## gas-phase release of a singly charged chlorine cation from NiCl2(OH2)⁺ to form NiCl(OH2)
ωB97M-V//ωB97X-D3(BJ) results
remark: not checked against measurements; the double hybrid and the other functionals disagree; spin-contaminated
0 K dissociation energy: 6.21 eV

## gas-phase dissociation Ni(MeCp)(allyl)⁻ → Ni(MeCp) + allyl⁻
ωB97M-V//ωB97X-D3(BJ) results
remark: not checked against measurements
0 K dissociation energy: 2.86 eV

## the gas-phase dissociation ReO(OMe)⁺ → Re(OMe)⁺ + O
ωB97M-V//ωB97X-D3(BJ) results
remark: not checked against measurements
0 K dissociation energy: 6.13 eV

## the gas-phase dissociation HfH4⁻ → HfH3⁻ + H
ωB97M-V//ωB97X-D3(BJ) results
remark: not checked against measurements; a ground state's spin is unsure
0 K dissociation energy: 3.45 eV

## gas-phase dissociation SiCpCl3⁺ → SiCpCl2 + Cl⁺
ωB97M-V//ωB97X-D3(BJ) results
remark: not checked against measurements
0 K dissociation energy: 9.43 eV

## gas-phase dissociation ZrCl3(Me-amd)⁻ → ZrCl2(Me-amd)⁻ + Cl, Me-amd: N,N'-dimethylacetamidinato
ωB97M-V//ωB97X-D3(BJ) results
remark: not checked against measurements; a ground state's spin is unsure
0 K dissociation energy: 5.25 eV

## the gas-phase dissociation GaEt⁺ → Ga⁺ + C2H5
ωB97M-V//ωB97X-D3(BJ) results
remark: not checked against measurements
0 K dissociation energy: 0.93 eV

## gas-phase reaction Si(NH2)⁻ → Si⁻ + NH2
ωB97M-V//ωB97X-D3(BJ) results
remark: not checked against measurements; a ground state's spin is unsure; the ion is at best metastable
0 K dissociation energy: 3.08 eV

## the gas-phase dissociation CoH(CO)3⁺ → Co(CO)3 + H⁺
ωB97M-V//ωB97X-D3(BJ) results
remark: not checked against measurements; unsure, as CCSD(T) disagrees; the double hybrid and the other functionals disagree
0 K dissociation energy: 8.49 eV

## GeCl2⁺ formation via neutral loss of C2H4 from GeCl2(C2H4)⁺ in the gas phase
ωB97M-V//ωB97X-D3(BJ) results
remark: not checked against measurements
0 K dissociation energy: 1.45 eV

## gas-phase dissociation HfCp(NH2)3⁺ → HfCp(NH2)2 + NH2⁺
ωB97M-V//ωB97X-D3(BJ) results
remark: not checked against measurements
0 K dissociation energy: 7.61 eV

## the gas-phase dissociation SiF(NMe2)2⁺ → SiF(NMe2) + NMe2⁺
ωB97M-V//ωB97X-D3(BJ) results
remark: not checked against measurements; a ground state's spin is unsure; the ion is taken intact, though it has a lower isomer
0 K dissociation energy: 4.81 eV